DFT results

r2SCAN+rVV10 gives the reaction Si-H + HF → Si-F + H2 of one molecule with one Si-H bond in amorphous silicon nitride with 20 at.% incorporated H (SiN:H, simulated as Si₄₄N₆₂H₂₆) (at one 1.48 Å bond picked for a low transition state, with the attacked Si bonded to H at 1.48, N at 1.71, N at 1.76 and N at 1.79 Å, and the leaving H to 1 Si, before the molecule comes) (remark: the glass is a bond-switching model) a Bader charge of the attacked Si of 2.99 e and a Bader charge of the leaving H of -0.68 e.
r2SCAN+rVV10 predicts that the reaction Si-C + H2S → Si-SH + H-C of one molecule with one Si-C bond in hydrogenated amorphous silicon carbonitride (SiCN:H) with 39% H (modelled as Si36N22C28H54) (at one 1.84 Å bond picked as typical, with the attacked Si bonded to 2 N and 2 C, and the leaving C to 2 H and 2 Si at angles of 106°, 113° and 114° to the bond, before the molecule comes) (remark: the glass is a bond-switching model) has a Bader charge of the attacked Si of 2.92 e and a Bader charge of the leaving C of -1.45 e.
r2SCAN+rVV10 predicts that the reaction Si-C + HBr → Si-Br + H-C of one molecule with one Si-C bond in amorphous SiBCN (hydrogen content 8 at.%, cell composition Si₂₈B₂₄N₅₄C₈H₁₀) (at one 1.77 Å bond picked for a low product, with the attacked Si bonded to 2 N and 1 C, and the leaving C to 1 B and 2 Si at angles of 110° and 117° to the bond, in the product) (remark: the glass is a bond-switching model; other bonds change too; the molecule splits at another bond first; the attacked bond doesn't fully break) has a Bader charge of the attacked Si of 2.87 e, a Bader charge of the leaving C of -2.06 e, a Bader charge of the molecule's Br of -0.70 e and a Bader charge of the transferred H of 0.07 e.
r2SCAN+rVV10 predicts that the reaction Si-O + NH3 → Si-NH2 + H-O of one molecule with one Si-O bond in OSG (SiCOH) with one methyl group per three Si atoms (modeled as Si₃₀C₁₀O₅₅H₃₀) (pre-reaction complex at a representative 1.61 Å Si–O bond, attacked Si coordinated by 4 O, leaving O by 2 Si at 132° to that bond) (remark: the glass is a bond-switching model) has a Bader charge of the attacked Si of 3.27 e, a Bader charge of the leaving O of -1.63 e, a Bader charge of the molecule's N of -1.19 e and a Bader charge of the transferred H of 0.40 e.
r2SCAN+rVV10 gives the reaction Si-O + H2 → Si-H + H-O of one molecule with one Si-O bond in hybrid organosilica glass (SiCOH) with CH₂ substituted for one in four bridging oxygens (simulation cell Si₃₂C₁₆O₄₈H₃₂) (state: TS, site: one bond picked for low E_TS, r = 1.63 Å, attacked Si coordination: 3 O + 1 C, leaving O coordination: 2 Si at 127° to the bond) (remark: the glass is a bond-switching model; the highest of 2 saddles) a Bader charge of the attacked Si of 3.08 e, a Bader charge of the leaving O of -1.55 e, a Bader charge of the molecule's attacking H of -0.62 e and a Bader charge of the transferred H of 0.59 e.
r2SCAN+rVV10 predicts that the reaction Si-O + HCl → Si-Cl + H-O of one molecule with one Si-O bond in fluorosilicate glass (SiOF) with 7% F (modelled as Si36F8O68) (at one 1.6 Å bond picked as typical, with the attacked Si bonded to 3 O and 1 F, and the leaving O to 2 Si at an angle of 136° to the bond, with the molecule beside it, before it reacts) (remark: the glass is a bond-switching model) has a Bader charge of the attacked Si of 3.27 e, a Bader charge of the leaving O of -1.63 e, a Bader charge of the molecule's Cl of -0.37 e and a Bader charge of the transferred H of 0.35 e.
r2SCAN+rVV10 gives the reaction Si-O + H2O → Si-OH + H-O of one molecule with one Si-O bond in glassy Si₂N₂O (at one 1.67 Å bond picked for a low product, with the attacked Si bonded to 2 O and 2 N, and the leaving O to 2 Si at an angle of 89° to the bond, at the transition state) (remark: a learned potential made the glass; the highest of 2 saddles) a Bader charge of the attacked Si of 3.17 e, a Bader charge of the leaving O of -1.59 e, a Bader charge of the molecule's O of -1.40 e and a Bader charge of the transferred H of 0.67 e.
r2SCAN+rVV10 predicts that the reaction Si-O + H2O → Si-OH + H-O of one molecule with one Si-O bond in glassy SiO₂ (initial structure without the molecule, one site selected for a low TS, d(Si–O) = 1.63 Å, ∠Si–O–Si = 117°, neighbors: 4 O (attacked Si), 2 Si (leaving O)) (remark: a learned potential made the glass) has a Bader charge of the attacked Si of 3.25 e and a Bader charge of the leaving O of -1.62 e.